{"formula": "amorphous Si3N4 with 4.3 F and 4.3 NH per nm²", "case": "etch step (*N)SiF3 + Cl(g) → *N• + SiClF3(g) (Cl• breaking the last Si-N back bond, from the Si side; once the site has reacted with 2 HF), initial first coordination shell of one Si: F at 1.57, 1.58, 1.58 Å and N at 1.67 Å, in-plane cell area 1.16 nm²", "xc": "transition-state theory on RPBE//r²SCAN+rVV10", "remark": "r2SCAN+rVV10 missed its lab check on barriers; a higher saddle may lie on the way; its edge-sharing tetrahedra may be unusually reactive; one patch of a glass that a learned potential made; one site of one small amorphous model; semilocal DFT tends to lower or remove radicals' barriers; the surface is metastable, as it has a lower form", "log10 k_ads→TS (s⁻¹) at 25 °C, adsorbed state as reactant": 1.3, "log10 k_ads→TS (s⁻¹) at 250 °C, adsorbed state as reactant": 6.2, "log10 k_ads→TS (s⁻¹) at 600 °C, adsorbed state as reactant": 8.8}
{"formula": "fluorinated w-ZnO(10-10) (11.9 F/nm²)", "case": "ligand transfer F* + CH3COCl → Cl* + CH3COF, which hands Cl to a top Zn atom (originally bonded to 4 F and 1 O), in-plane supercell area: 1.34 nm2", "xc": "transition-state theory on RPBE//r²SCAN+rVV10", "remark": "r2SCAN+rVV10 missed its lab check on barriers; a higher saddle may lie on the way; other bonds change too; the barrier may be largely the molecule's release from another site; the surface is metastable, as it has a lower form", "log10 k_ads→TS (s⁻¹) at 150 °C, adsorbed state as reactant": -1.3}
{"formula": "amorphous Ta2O5 with 4.7 OH/nm²", "case": "reaction O-H* + O-TiCl3* → (O)2TiCl2* + HCl (later ligand exchange; following O-H* + TiCl4 → O-TiCl3* + HCl; the grafted Ti is bonded to two O and one OH of the surface), 1.27 nm² simulation cell", "xc": "transition-state theory on ωB97M-V//r²SCAN+rVV10", "remark": "r2SCAN+rVV10 missed its lab check on barriers; may be largely strain; one patch of a glass that a learned potential made", "log₁₀ of the first-order rate constant for barrier crossing at 100 °C, in s⁻¹": 1.0, "log₁₀ of the first-order rate constant for barrier crossing at 200 °C, in s⁻¹": 3.5, "log₁₀ of the first-order rate constant for barrier crossing at 300 °C, in s⁻¹": 5.0, "log₁₀ of the first-order rate constant for barrier crossing at 400 °C, in s⁻¹": 6.1}
{"formula": "Ge(110), with one H on each top Ge atom", "case": "etch step (*Ge)(*GeH)GeF2 + HF(g) + HF(g) → (*GeH)GeF3 + *GeH + HF(g) (HF breaking the Ge-Ge back bond, with a second HF as the proton's relay; once the site has reacted with 1 HF), 1.36 nm² cell", "xc": "transition-state theory on rev-vdW-DF2//r²SCAN+rVV10", "remark": "r2SCAN+rVV10 missed its lab check on barriers; a higher saddle may lie on the way; the relay never takes the proton", "log10 of the elementary-step rate constant in s⁻¹ from the adsorbed state at T = 25 °C": -12.4, "log10 of the elementary-step rate constant in s⁻¹ from the adsorbed state at T = 250 °C": -1.7, "log10 of the elementary-step rate constant in s⁻¹ from the adsorbed state at T = 600 °C": 4.0}
{"formula": "low-cristobalite SiO2(101) with 4.9 NH2 per square nanometre", "case": "etch step (*O)2SiF2 + HF(g) + H2O(g) → (*O)SiF3 + *OH + H2O(g) (HF breaking the Si-O back bond, with H2O as the proton's relay; once the site has reacted with 1 HF), lateral cell size: 1.63 nm²", "xc": "transition-state theory on HSE06-D3(BJ)//r²SCAN+rVV10 with a CCSD(T) cluster correction", "remark": "r2SCAN+rVV10 missed its lab check on barriers; the surface is metastable, as it has a lower form", "log10 of the elementary-step rate constant in s⁻¹ from the adsorbed state at T = 25 °C": -12.1, "log10 of the elementary-step rate constant in s⁻¹ from the adsorbed state at T = 250 °C": -2.3, "log10 of the elementary-step rate constant in s⁻¹ from the adsorbed state at T = 600 °C": 3.0}
{"formula": "Si2N2O (amorphous, surface groups per nm²: 1.7 NH2, 3.4 OH, 3.4 NH)", "case": "etch step (*NH)(*O)Si(OH)2 + H2O(g) + H2O(g) → (*O)Si(OH)3 + *NH2 + H2O(g) (H2O breaking the Si-N back bond, with a second H2O as the proton's relay; once the site has reacted with 1 H2O), four-coordinate Si site, Si-O = 1.62/1.63/1.66 Å and Si-N = 1.71 Å in the initial state, 1.71 Å bond dissociates, 1.18 nm² periodic cell", "xc": "transition-state theory on RPBE//r²SCAN+rVV10", "remark": "r2SCAN+rVV10 missed its lab check on barriers; a higher saddle may lie on the way; its edge-sharing tetrahedra may be unusually reactive; one patch of a glass that a learned potential made; one site of one small amorphous model; the surface is metastable, as it has a lower form", "log10 of the elementary-step rate constant in s⁻¹ from the adsorbed state at T = 25 °C": -23.5, "log10 of the elementary-step rate constant in s⁻¹ from the adsorbed state at T = 250 °C": -8.3, "log10 of the elementary-step rate constant in s⁻¹ from the adsorbed state at T = 600 °C": -0.3}
{"formula": "Ru(10-10) with 1.1×10¹⁴ Cl/cm² on its terrace", "case": "etch step *RuCl3 + *Cl → RuCl4(g) (the Ru is an adatom, and takes Cl from the terrace), in-plane supercell area: 0.92 nm2", "xc": "transition-state theory on RPBE//r²SCAN+rVV10", "remark": "not checked against measurements; its electronic state is in doubt; r2SCAN+rVV10's magnetism here may be an artefact; the products lie above the transition state", "log10 of the barrier-crossing rate constant in s⁻¹ at 25 °C": 3.5, "log10 of the barrier-crossing rate constant in s⁻¹ at 250 °C": 7.4, "log10 of the barrier-crossing rate constant in s⁻¹ at 600 °C": 9.5}
{"formula": "clean GaN(10-10) with one Mg atom substituted at the nearest same-type surface site not bonded to the reaction site", "case": "reaction Ga(CH3)3(g) → Ga(CH3)2* + CH3* (dissociative adsorption; Ga(CH3)2 goes to the N atom and CH3 to the Ga atom) at two bonded surface atoms (bare Ga and bare N), 1.32 nm² simulation cell", "xc": "transition-state theory on r²SCAN+rVV10", "remark": "this method missed its lab check on barriers; a lower path may exist", "log10 k_ads→TS (k in s⁻¹) at 700 °C": 12.4, "log10 k_ads→TS (k in s⁻¹) at 900 °C": 12.4, "log10 k_ads→TS (k in s⁻¹) at 1100 °C": 12.5}
{"formula": "clean 4H-SiC(11-20)", "case": "etch step CCl4(g) → CCl3 (on 1 Si) + Cl (on 1 Si), where the CCl3 is held only through its Cl, with no bond from its C to the surface (CCl4 breaking its C-Cl bond), in-plane supercell area: 1.07 nm2", "xc": "transition-state theory on HSE06-D3(BJ)//r²SCAN+rVV10", "remark": "not checked against measurements", "log10 k_ads→TS (s⁻¹) at 25 °C, adsorbed state as reactant": 8.9, "log10 k_ads→TS (s⁻¹) at 250 °C, adsorbed state as reactant": 10.6, "log10 k_ads→TS (s⁻¹) at 600 °C, adsorbed state as reactant": 11.5}
{"formula": "GaAs(110) with full OH coverage of the surface Ga sites and full H coverage of the surface As sites (one per site)", "case": "reaction O-H* + InMe3 → O-InMe2* + CH4 (first ligand exchange), 1.35 nm² simulation cell", "xc": "transition-state theory on rev-vdW-DF2//r²SCAN+rVV10", "remark": "r2SCAN+rVV10 missed its lab check on barriers", "log10 k_ads→TS (k in s⁻¹) at 300 °C": 7.8, "log10 k_ads→TS (k in s⁻¹) at 400 °C": 8.5}
{"formula": "GaN(0001) with θ(OH) = 0.75 and θ(H2O) = 0.25 per top-layer Ga atom", "case": "reaction O-H* + AlMe3 → O-AlMe2* + CH4 (first ligand exchange), 1.05 nm² simulation cell", "xc": "transition-state theory on HSE06-D3(BJ)//r²SCAN+rVV10", "remark": "r2SCAN+rVV10 missed its lab check on barriers; other bonds change too; the polar slab has an unscreened field", "log10 k_ads→TS (k in s⁻¹) at 100 °C": 8.3, "log10 k_ads→TS (k in s⁻¹) at 200 °C": 9.3, "log10 k_ads→TS (k in s⁻¹) at 300 °C": 10.0, "log10 k_ads→TS (k in s⁻¹) at 400 °C": 10.4}
{"formula": "otherwise H-terminated Si(110)", "case": "reaction F* + H* → HF(g) (recombinative desorption) at two top atoms that face each other across a trough (Ge-F and Ge-H), 1.25 nm² simulation cell", "xc": "transition-state theory on rev-vdW-DF2//r²SCAN+rVV10", "remark": "r2SCAN+rVV10 missed its lab check on barriers; the products lie above the transition state", "log₁₀ of the first-order rate constant for barrier crossing at 400 °C, in s⁻¹": 1.3, "log₁₀ of the first-order rate constant for barrier crossing at 600 °C, in s⁻¹": 4.3, "log₁₀ of the first-order rate constant for barrier crossing at 800 °C, in s⁻¹": 6.2, "log₁₀ of the first-order rate constant for barrier crossing at 1000 °C, in s⁻¹": 7.4}